Relaxed structures from a DFT study of the reaction Br* + H* → HBr(g) (recombinative desorption) at an adatom and the nearest rest atom (Ge-Br and Ge-H) on otherwise clean Ge(111)-2×2 with adatoms

They can include metastable forms and reference structures, such as a clean host or a free molecule. Learned potentials proposed many of the starting structures, and made any amorphous part.

A slab (BrGe99H13), relaxed in r2SCAN+rVV10 with the first 36 atoms held:
113
Lattice="13.8573 0 0 6.9286 12.0007 0 0 0 30" pbc="T T F"
H 0 0 6
H 6.929 0 6
H 3.464 2 6
H 10.393 2 6
H 6.929 4 6
H 13.857 4 6
H 3.464 6 6
H 10.393 6 6
H 6.929 8.001 6
H 13.857 8.001 6
H 10.393 10.001 6
H 17.322 10.001 6
Ge 0 0 7.54
Ge 6.929 0 7.54
Ge 3.464 2 7.54
Ge 10.393 2 7.54
Ge 6.929 4 7.54
Ge 13.857 4 7.54
Ge 3.464 6 7.54
Ge 10.393 6 7.54
Ge 6.929 8.001 7.54
Ge 13.857 8.001 7.54
Ge 10.393 10.001 7.54
Ge 17.322 10.001 7.54
Ge 2.309 0 8.357
Ge 9.238 0 8.357
Ge 5.774 2 8.357
Ge 12.703 2 8.357
Ge 2.309 4 8.357
Ge 9.238 4 8.357
Ge 5.774 6 8.357
Ge 12.703 6 8.357
Ge 9.238 8.001 8.357
Ge 16.167 8.001 8.357
Ge 5.774 10.001 8.357
Ge 12.703 10.001 8.357
Ge 2.304 0.007 10.81
Ge 5.77 2 10.756
Ge 12.705 2.001 10.805
Ge 9.237 4.007 10.806
Ge 16.161 3.993 10.811
Ge 5.782 6.003 10.811
Ge 12.705 6.004 10.756
Ge 9.235 7.996 10.81
Ge 16.164 8.006 10.81
Ge 5.776 9.997 10.757
Ge 12.711 9.999 10.81
Ge 16.166 11.995 10.807
Ge 4.631 0.018 11.598
Ge 8.051 1.999 11.584
Ge 4.632 3.98 11.597
Ge 11.566 4.03 11.59
Ge 14.989 5.999 11.604
Ge 4.63 8.02 11.604
Ge 11.56 7.98 11.603
Ge 8.06 10.001 11.603
Ge 18.494 11.97 11.591
Ge 15.005 2 11.664
Ge 8.087 6 11.664
Ge 15.015 10 11.665
Ge 8.02 2.001 14.021
Ge 11.584 4.065 14.028
Ge 18.513 11.936 14.029
Ge 4.663 0.062 14.053
Ge 14.99 2.001 14.138
Ge 4.664 3.936 14.052
Ge 8.093 6.011 14.137
Ge 14.919 5.993 14.061
Ge 11.586 7.918 14.059
Ge 18.512 8.084 14.06
Ge 7.989 10.009 14.059
Ge 15.022 9.992 14.139
Ge 10.399 2 14.482
Ge 17.317 6.004 14.485
Ge 10.386 9.991 14.486
Ge 13.846 0.011 15.02
Ge 3.442 1.999 14.96
Ge 6.951 4.008 14.974
Ge 13.846 3.989 15.019
Ge 10.389 5.985 15.018
Ge 6.93 7.993 15.004
Ge 13.861 8.009 15.006
Ge 17.317 10.016 15.019
Ge 13.879 11.992 14.976
Ge 10.398 2.01 16.817
Ge 17.304 6.028 16.882
Ge 10.383 10.006 16.883
Ge 3.467 2.008 17.45
Ge 6.958 0.016 17.473
Ge 6.954 3.993 17.47
Ge 13.731 4.124 17.528
Ge 10.556 5.982 17.526
Ge 13.771 7.848 17.51
Ge 6.847 8.164 17.507
Ge 17.483 10.032 17.528
Ge 20.656 11.885 17.528
Ge 16.215 7.936 18.041
Ge 9.291 8.078 18.031
Ge 9.378 0.172 18.11
Ge 12.508 2.004 18.1
Ge 9.374 3.84 18.111
Ge 16.179 4.134 18.054
Ge 5.651 6.034 18.052
Ge 12.58 9.976 18.057
Ge 9.247 11.881 18.061
Ge 5.773 2.004 18.213
Ge 12.699 6.003 18.774
Ge 19.628 10.002 18.773
Ge 17.312 6.02 19.491
Ge 10.378 9.984 19.491
Ge 10.407 2.005 19.671
H 5.756 2.005 19.752
Br 10.387 2.007 22.023
